Calculated properties

Within the study of adsorption in HSE06+D4 (starting from r2SCAN's structures), the ilmenite-type manganese titanate (0001) surface is found to have an adsorption energy of H by HSE06+D4 of 0.84 eV.
CdCu₄Ho (F4̄3m, no. 216) was studied in DFT (r2SCAN), where its density equals 9.78 g/cm³, its energy above competing phases equals -60 meV/atom and its states at Fermi level equals 0.43 per eV per atom.